Computed values

With r2SCAN, we obtain for NaLiH6PtO6 (P3) a mean electron effective mass of 1.28 electron masses.
With HSE06, we obtain for tetragonal AgScSiSe$_4$ (No. 82) a mean electron effective mass of 0.72 electron masses.
With r²SCAN+D3(BJ)+SOC, we obtain for trigonal InGa$_5$As$_6$ (indium gallium arsenide) (No. 156) a mean electron effective mass of 0.04 electron masses.
With r²SCAN+D3(BJ), we obtain for trigonal ZrTiGeS$_6$ (No. 156) a mean electron effective mass of 0.47 electron masses.
Calculations on tetragonal Cu$_2$HgSiS$_4$ (No. 121) with r2SCAN yield a mean electron effective mass of 0.18 electron masses.
With r2SCAN, we obtain for monoclinic Cu$_3$Y$_2$AlO$_6$ (copper yttrium aluminum oxide) (No. 12) (remark: doubtful) a mean electron effective mass of 0.96 electron masses.
With AK13, we obtain for orthorhombic Al$_3$PAs$_2$ (No. 36) (remark: doubtful) a mean electron effective mass of 0.39 electron masses.
With LDA, we obtain for hexagonal CsBrF$_2$ (No. 194) a mean electron effective mass of 1.11 electron masses.